HSE06 + SOC gives holes in SrYAgSeS2 (Cmcm) a Seebeck coefficient at 900 K and a carrier concentration of 1e+18 cm⁻³ of 690 μV/K, a Seebeck coefficient at 900 K and a carrier concentration of 1e+19 cm⁻³ of 492 μV/K, a Seebeck coefficient at 900 K and a carrier concentration of 1e+20 cm⁻³ of 299 μV/K and a Seebeck coefficient at 900 K and a carrier concentration of 1e+21 cm⁻³ of 124 μV/K. r²SCAN gives ZnLaPO (P4/nmm) an electron Fröhlich coupling constant of 0.836, a binding energy of the electron polaron of 36 meV, a m*_pol (electron) of 0.31 m_0, a valence-band Fröhlich constant of 1.29, a hole polaron stabilization energy of 55 meV and a h⁺ polaron eff. mass of 0.73 m_0. r²SCAN predicts that Nb2Li16ON8 (R-3) (at 600 K) has a cutoff frequency for 50% of the phonon heat transport in 100 nm grains of 98 cm^-1 and a cutoff frequency for 90% of the phonon heat transport in 100 nm grains of 259 cm^-1. HSE predicts that In3AsS3 (Cm) has a high-frequency dielectric constant of 6.30, a refractive index of 2.51, a birefringence δ of 0.127, a sub-bandgap reflectance of 0.185 and an electronic polarizability of 29.2 Å³ per formula unit. r²SCAN predicts that calcite CaCO3 has a Ca RMS displacement per axis at 0 K of 0.050 angstrom, a C RMS displacement per axis at 0 K of 0.054 angstrom and an O RMS displacement per axis at 0 K of 0.067 angstrom. HSE06 + SOC gives TaAgS3 (Cmcm) a σc/τ (undoped, 300 K) of 0.00073 ×10¹⁸ per Ω m s, a σc/τ (undoped, 600 K) of 0.10 ×10¹⁸ per Ω m s and a σc/τ (undoped, 900 K) of 0.67 ×10¹⁸ per Ω m s. r²SCAN gives OsNd2NaO6 (P2_1/c) (at 300 K) a frequency at 50% cumulative lattice thermal conductivity of 48 cm^-1 and a frequency at 90% cumulative lattice thermal conductivity of 130 cm^-1. r²SCAN predicts that SnAg3P7 (P2_1/m) has an Ag RMS displacement per axis at 298 K of 0.109 angstrom, a Sn RMS displacement per axis at 298 K of 0.088 angstrom and a P RMS displacement per axis at 298 K of 0.085 angstrom. r²SCAN+rVV10 predicts that OsK2Br6 (I4/mmm) (remark: has imaginary modes; without LO-TO splitting) has a top zone-centre optical mode of 230 cm^-1. r²SCAN predicts that WAgO4 (P2/c) (remark: has imaginary modes; without LO-TO splitting) has a top zone-centre optical mode of 854 cm^-1. r²SCAN + SOC gives Al2BaTe4 (P4/nbm) an intrinsic electrical conductivity divided by the relaxation time at 900 K of 0.00011 ×10¹⁸ per Ω m s. r²SCAN predicts that delafossite-type NbCuN2 has an enthalpy of formation of -0.58 eV per atom. r²SCAN gives Pd2F5 (C2/c) an enthalpy of formation of -1.40 eV per atom. r²SCAN+U+rVV10 predicts that FeCs4O3 (P-1) has a Cs phonon band center of 69 cm^-1, a Fe phonon band center of 214 cm^-1 and an O phonon band center of 278 cm^-1. r²SCAN+U+rVV10 and HSE06 gives WF5 (C2/c) an ε(0) of 5.5. r²SCAN + SOC predicts that negative charge carriers (e⁻) in CsICl2 (R-3m) has a Seebeck coefficient at 600 K and a carrier concentration of 1e+18 cm⁻³ of -771 μV/K, a Seebeck coefficient at 600 K and a carrier concentration of 1e+19 cm⁻³ of -573 μV/K, a Seebeck coefficient at 600 K and a carrier concentration of 1e+20 cm⁻³ of -376 μV/K and a Seebeck coefficient at 600 K and a carrier concentration of 1e+21 cm⁻³ of -188 μV/K.